When the reaction Al(CH3CH(CH2)CH3)Br* → AlBr* + CH3CH(CH2)CH3* on Al-terminated Al3Ta(110) is calculated with harmonic transition-state theory on rev-vdW-DF2 (remark: this method missed its lab check on barriers; the surface itself rearranges), the log10 of the reverse rate constant in s⁻¹ at 300 °C, per site at unit coverages is 8.4.
We ran GGA-PBEsol on the Si adatom on Si/W-terminated W5Si3-type W5Si3(101) (ideal cut) (remark: the same calculation in r2SCAN missed its lab check on pure metals' adatoms; another, rearranged cut of this plane is lower; this ideal face wouldn't be stable in equilibrium) and found that its energy barrier to migration parallel to [1̄1̄1] is 1.66 eV and its barrier height for migration crosswise to [1̄1̄1] is 1.78 eV.
We ran r2SCAN on r2SCAN+rVV10 geometries on one N2 molecule in amorphous ZrO2 (at one cell's bottleneck, in a ring of 6 Zr and 6 O atoms, centred 1.32 Å from the nearest atom of the undisturbed glass, closest contact N to O 2.09 Å) (remark: not checked against measurements; a learned potential made the glass; bonds of the glass change; for the intact gas, which may also react with the glass; a lower path may be missing) and found that its permeation activation energy EP (maximum along the most favorable pathway through the glass, measured from the free gas) is 5.72 eV and its diffusion activation energy ED (maximum along the most favourable pathway through the glass, measured from the most stable site) is 4.26 eV.
When the gas-phase ion-pair dissociation e⁻ + NHCl → NH⁺ + Cl⁻ + e⁻ is calculated with PBE0-D3(BJ)//ωB97X-D3(BJ) (remark: not checked against measurements; a ground state's spin is unsure), the thermodynamic energy threshold E_thr at 0 K is 12.93 eV.
We ran HSE on CrB-type strontium monosilicide [No. 63] (r2SCAN structure, axes c < a < b) and found that its G/A (ballistic) across (001) is 0.204 ×10¹⁵ S/m², its G/A (ballistic) across (100) is 0.141 ×10¹⁵ S/m², its G/A (ballistic) across (010) is 0.0921 ×10¹⁵ S/m², its G/A (ballistic) across (110) is 0.139 ×10¹⁵ S/m², its G/A (ballistic) across (101) is 0.184 ×10¹⁵ S/m² and its G/A (ballistic) across (011) is 0.196 ×10¹⁵ S/m².
When PhSH adsorbed on Ru(0001), with a quarter layer of O in hcp hollows (2×2) (coverage 0.99 per nm², intact) is calculated with rev-vdW-DF2 (remark: not checked against measurements; at best metastable, as a reacted form is lower in r2SCAN+rVV10), the electronic adsorption energy ΔE_ads, exothermic negative is -1.60 eV.
We ran r²SCAN on the point defect Rhᵢ in 4H-carborundum (net spin 1 μB at charge 0 and 0 μB at charge -1) (remark: this method missed its lab check) and found that its (0/-) defect level above the top of the valence band is 1.34 eV and its (0/-) defect level below the bottom of the conduction band is 1.26 eV.
When a C atom (bonded to H and 2 C; one of 3 alike) of intact adsorbed MgCp2 on hydroxylated monoclinic HfO2(-111), with 2.3 terminal OH and 2.3 bridging OH per nm² (coverage 0.76 per nm²) is calculated with HSE06 ΔSCF on r2SCAN+rVV10 geometries (remark: its lab check passed, but had no case like this; partly dissociated, with a bond stretched by over 18%), the C 1s XPS binding energy referred to the vacuum level of the surface before adsorption and calibrated to a single measured peak is 288.31 eV.
We ran ωB97M(2)//PBE0-D3(BJ) on the gas-phase reaction Ga(OEt)3 + HF → GaF(OEt)2 + EtOH (remark: not checked against measurements) and found that its 298 K reaction enthalpy is -22.3 kJ/mol.
We ran r²SCAN on substitutional W on an Ga site near the amorphous Al₂O₃/amorphous InGaZnO₄ interface (0.5 Å into the amorphous InGaZnO4 from interface 1) (remark: one site in one model; one charge is only metastable; includes a wider rearrangement of the stack; the same calculation in HSE06 missed its lab check) and found that its thermodynamic transition level ε(+3/+2) relative to the valence band maximum of amorphous InGaZnO₄ is 2.96 eV.
We ran ωB97X-D3(BJ) on the vapor-phase ligand metathesis of InCl₃ with SiH₂Cl₂ giving InHCl₂ and SiHCl₃ and found that its reacting In-Cl bond length in reactant 1 is 2.28 Å, its first-reactant Mayer bond order for the In–Cl bond that undergoes reaction is 1.06, its q(In) (Hirshfeld, reactant 1) is 0.67 e, its R_Si–H (reacting bond in reactant 2) is 1.47 Å, its Si–H Mayer bond order in the second reactant (reacting bond) is 0.94 and its Hirshfeld atomic charge q(Si) in the second reactant is 0.35 e.
When the gas-phase dissociation Ni(MeCp)F → Ni(MeCp) + F is calculated with r2SCAN-D4//ωB97X-D3(BJ) (remark: not checked against measurements), the bond dissociation energy D_0 is 5.60 eV.
When the gas-phase dissociation HNsBu2 → CH3CH2CHNHCH(CH3)CH2CH3 + CH3 (parent molecule: di-sec-butylamine) is calculated with B2GP-PLYP-D3(BJ)//ωB97X-D3(BJ) (remark: not checked against measurements), the bond dissociation energy D_0 is 3.30 eV.
When the gas-phase dissociation SbPhCl2 → SbCl2 + Ph is calculated with PBE0-D3(BJ)//ωB97X-D3(BJ) (remark: not checked against measurements), the bond dissociation energy D_0 is 2.85 eV.
When Ir(CO)₂ adsorbed on Si-terminated IrSi(011) (axes b < a < c) is calculated with optB88-vdW//rev-vdW-DF2 (remark: the same calculation in rev-vdW-DF2 missed its lab check), the reaction energy to form it from solid iridium and gaseous CH₄, H₂O and H₂ is 2.04 eV.
We ran LDA on monoclinic (P21/c) ZrO2 with Y on 12.5% of the cation sites and compensating vacancies on 3.12% of the O sites, with the dopants filling adjacent cation planes in turn, normal to the polar phase's a axis (stress-free, Zr28Y4O62 cell) (remark: not checked against measurements; the polar phase is strongly distorted) and found that its ΔE relative to the polar Pca2_1 phase is -10.8 meV per formula unit.
We ran B3LYP-D4/C-PCM on the second intermediate in the aqueous cleavage of the Si-N bond of Si(OH)2-NH in the ring Si(OH)2NH(SiH2NH)2 (a cluster model of silicon nitride) by acid hydrolysis with H3O⁺ (3 further explicit waters, etchant at 1 mol/L, associative path; at this point: adduct) and found that its Si–N(leaving group) distance is 2.161 Å.
We ran r2SCAN+rVV10 on Fe single atom + V_Se(top) in free-standing InSe monolayer (at the transition state for passing through) and found that its deformation energy, E_def, of the 2D sheet is 1.07 eV.
We ran transition-state theory on r2SCAN+rVV10 on the reaction OH* + MeSH → SMe* + H2O (MeSH = methanethiol) on amorphous SiO₂ surface with an OH density of 4.1 nm⁻² (1.45 nm² cell, gas at 10 Pa) (remark: this method missed its lab check on sticking probabilities; one patch of a glass that a learned potential made; the reference surface relaxed to a lower form; the slab has a lower form) and found that its log10 of the rate constant of the reverse reaction in s⁻¹ at 250 °C is 4.7 and its log10 of the reactive uptake coefficient at 250 °C is -15.4.
When protonation of adsorbed acac by N₂H₄* to form Hacac* and NH₂NH* on Mo(111) (Hacac: acetylacetone (enol), acac: acetylacetonate) is calculated with rev-vdW-DF2 (remark: not checked against measurements), the surface reaction energy ΔE, each adsorbate in its own cell is -0.06 eV.
We ran r2SCAN+rVV10 on O3 adsorbed on bare Cu(100) (coverage 0.99 per nm², reacted: split into O (on Cu) and O2 (on Cu), 1 O-O bond opened) (remark: this method missed its lab check; other products may be lower) and found that its reactive adsorption energy E_ads vs. gas-phase adsorbate (more negative = stronger binding) is -5.79 eV.
We ran PBE0-D3(BJ) on gaseous Te(iPr)2 and found that its R(Te-C), central atom-ligand is 2.166 Å, its IAO atomic charge at the Te center is 0.20 e and its atoms-in-molecules (AIM) charge of the central Te atom is 0.34 e.
We ran GGA-PBEsol on tetragonal (P42/nmc) ZrO2 with Sc on 6.25% of the cation sites, compensating vacancies on 1.56% of the O sites and uncompensated vacancies on 1.56% of the O sites (stress-free, one quasi-random Zr30Sc2O62 cell) (remark: not checked against measurements) and found that its tr(ε∞)/3 is 5.79.
When the point defect Hᵢ in A-lanthanum sesquioxide (charge 0, spin 1/2, about D3d symmetry, nucleus: La with 7 O at 2.37 to 2.74 Å and 1 H at 2.74 Å, 2.74 Å from the atom with the most spin, mean of 6 alike) is calculated with PBEsol on HSE06 geometries (remark: this charge is never the stable one), the net spin within the atom's Voronoi cell is -0.001 electrons.